* Rb2SiP2 in Ibam: r2SCAN+rVV10 energy of formation -0.6 eV per atom